First-principles data

## amorphous phase of SnO2, reaction Sn-O + HCl → Sn-Cl + H-O of one molecule with one Sn-O bond, bond selected as typical, Sn–O distance 2.07 Å, first shell of 5 O for the attacked Sn and 3 Sn for the leaving O, Sn–O–Sn angles involving the bond 113°, 128°
r2SCAN+rVV10 results
remark: a learned potential made the glass; other bonds change too; the molecule falls apart with no barrier; the attacked bond doesn't fully break; includes a lasting rearrangement of the glass
ZPE(products) − ZPE(free reactant molecule) − ZPE(empty glass): 0.16 eV

## W(110) surface with a (2×1) O overlayer at 0.5 ML occupying threefold hollow sites, etch step *W + *OH + HBr(g) → *W-Br + H2O(g) (HBr turning OH into H2O; once the site has reacted with 1 HBr), 1.13 nm^2 surface supercell
r2SCAN+rVV10 results
remark: other bonds change too
ΔE_ZPE for the reaction, from isolated reactants to isolated products: 0.06 eV

## otherwise hydrogen-terminated Ge(110) surface, reaction PH2* + H* → PH* + H2(g) (elimination from an adsorbed fragment; the group's H leaves with the other site's H) at two bonded surface atoms (Ge-PH2 and Ge-H), periodic surface cell, 1.36 nm²
r2SCAN+rVV10 results
remark: the path's product lies well above the lowest
zero-point energy correction to the reaction energy to the separated products: -0.18 eV

## OH/H-terminated AlN(10-10) (one OH per surface Al, one H per surface N), etch step *NH + HI(g) → I (held as an anion, near the surface but with no covalent bond to it) + *NH-H (HI splitting its H-I bond), supercell cross-section 0.93 nm²
r2SCAN+rVV10 results
remark: other bonds change too; the surface is metastable, as it has a lower form
ZPE correction to the reaction energy (separated reactants → product): 0.13 eV